First-principles data

Formula & Functional & Remark & Result \\
\hline
aluminum hafnium yttrium oxide glass (Al$_{0.38}$Hf$_{0.33}$Y$_{0.29}$O$_{1.665}$) & DFT (r2SCAN) & a learned potential made the glass & static dielectric constant 15.6 \\
tin germanium indium oxide glass (Sn$_{0.43}$Ge$_{0.29}$In$_{0.28}$O$_{1.86}$) & r2SCAN+rVV10 & a learned potential made the glass & density 6.112 g/cm³; Young's modulus 113 GPa; mean coordination of the cations 5.52; mean bond length 2.031 Å; formation energy -1.75 eV/atom \\
amorphous Ge32Si16Te52 & r2SCAN+rVV10 & a learned potential made the glass & density 5.012 g/cm³; Young's modulus 28.3 GPa; mean coordination 2.96; mean bond length 2.617 Å; formation energy 0.0582 eV/atom \\
aluminum hafnium strontium niobium oxide glass (Al$_{0.36}$Hf$_{0.31}$Sr$_{0.27}$Nb$_{0.06}$O$_{1.58}$) & DFT (r2SCAN) & a learned potential made the glass & static dielectric constant 13.1 \\